Simulation summary

Formula, Symmetry, System, Functional, "Distance from the Zn atom to its nearest neighbour, O (charge 0) [Å]", Displacement of the Zn atom from the lattice site (charge 0) [Å], "Distance from the Zn atom to its nearest neighbour, O (charge -1) [Å]", Displacement of the Zn atom from the lattice site (charge -1) [Å]
HZO, "P-1, no. 2", "Zn substitutional on Hf, an ordered alloy", r2SCAN, 1.99, 0.20, 1.98, 0.17